First-principles data

We ran LAK on r2SCAN geometries on an O atom (bonded to 1 In and 2 Ga; 2.52 Å from the defect) at an O vacancy holding two H (charge +2; as one H on metal and a hydroxyl; the missing O was bonded to 2 In and 1 Ga; nearest metals Ga at 1.9 Å, In at 2.0 Å, In at 2.3 Å, Ga at 3.3 Å and Zn at 3.6 Å) in a-InGaZnO$_4$ (cooling rate 3 K/ps) (remark: such values missed their lab check; a learned potential made the glass) and found that its ¹⁷O quadrupole coupling C_Q (eQV_zz/h) is 5.11 MHz.